Computed values

* CeO$_4$Th in P4/mmm, no. 123: r2SCAN cell volume per atom 14.0 Å³/atom
* As$_3$In$_4$P in Pmm2, no. 25: HSE06 calculated energy gap 0.64 eV
* YSc5Mg6 in Immm: r2SCAN cell volume per atom 24.0 Å³/atom
* K$_2$Ni$_3$Se$_4$ in Fddd, no. 70: r2SCAN m$_e$* 1.10 m_e